formula  space group  case  method  remark  result  experimental value
InGaSe2  Cm  sheet, 1 layer  PBE+D3  doubtful: it includes the strain energy of another functional's geometry  E_form -0.52 eV atom⁻¹  -
VMn  Pm-3m  (110) surface, 8.0 Å film  PET-OMAD-S (machine-learned potential)  -  surface energy 3.12 J m⁻²  -
orthorhombic GeS  -  -  PET-OMAD-S (machine-learned potential)  doubtful: it includes the strain energy of another functional's geometry  E_form -0.31 eV atom⁻¹  formation enthalpy = -69 kJ/mol (orthorhombic)
rock-salt PbSe(001)  #225  slab thickness = 9.3 Å  r2SCAN meta-GGA  -  EA 3.60 eV  PbSe (Fm-3m): electron affinity = 4.2 eV
LiCoO2  P4/mmm  -  MS2  -  DOS within ~0.4 eV of EF 0.467 states/eV per atom; DOS spin polarization near EF -37.65 %; largest on-site spin moment 1.434 μ_B  -
cubic CdZn₃Se₄  #215  -  DFT (PBE)  -  cell volume per atom 25.1 Å³/atom  -
monoclinic In₃GaTe₂Se₂(100)  #5  slab thickness = 8.2 Å  DFT (PBEsol)  doubtful: the cells may differ in a second way, such as a distortion that only some of them made, so their differences needn't come from the stated change  E_vac − E_VBM 4.87 eV  -
rhombohedral Mg₂AlIn₃S₈  #166  -  DFT-LDA  doubtful: it includes the strain energy of another functional's geometry  E_form -1.02 eV atom⁻¹  -
monoclinic InAl₂AsSb₂(010)  #8  slab thickness = 4.4 Å  PBE+D4  -  EA 3.68 eV  -
cubic LaB₆  #221  -  DFT (PBE)  -  length of lattice vector a 4.152 angstrom  a = 4.16 Å (CaB6 type (D21))
SnSb2Te4  -  Al substituting for Sn in a sheet, under +1% of biaxial strain in its plane, 1 in 4  DFT (PBEsol)  -  length of lattice vector a 4.322 angstrom; thickness between the outermost atoms 10.82 angstrom; average of the 6 shortest interatomic distances from the doping site 2.925 angstrom; relative change in area per atom 0.000 %  -
monoclinic Si₁₃C₃  #6  neutral Si vacancy (site 4 of 13), 32-atom host supercell, Si-rich regime  DFT (PBE)  -  defect formation enthalpy ΔHf 1.19 eV  -